Simulation summary

h-BN (P63/mmc), Al on B's site next to a vacancy of N, at the measured lattice, charge 0, spin 1/2, about C2 symmetry, nucleus: N with 3 B at 1.44 to 1.45 Å, 3.78 Å from the atom with the most spin, mean of 2 alike by r2SCAN on HSE06 geometries -> quadrupole coupling eQVzz/h of ¹⁴N 0.11 MHz, net spin on the atom (in its Voronoi cell) 0.002 electrons
wurtzite AlN (P63mc), Be on Al's site next to Mg on Al's site, charge -1, spin 1/2, about Cs symmetry, nucleus: N with 4 Al at 1.88 to 1.90 Å, 2.92 Å from the atom with the most spin, mean of 2 alike by DD-PBE0 on HSE06 geometries (remark: the sign means little, as η is near 1) -> quadrupole coupling eQVzz/h of ¹⁴N 0.13 MHz
wurtzite GaN (P6$_{3}$mc), gallium-site lithium complexed with nitrogen-site sulfur, charge 0, spin 1/2, about Cs symmetry, nucleus: N with 4 Ga at 1.94 to 1.96 Å, 3.0 Å from the atom with the most spin, mean of 2 alike by r2SCAN on HSE06 geometries -> quadrupole coupling eQVzz/h of ¹⁴N 0.19 MHz, net spin on the atom (in its Voronoi cell) 0.048 electrons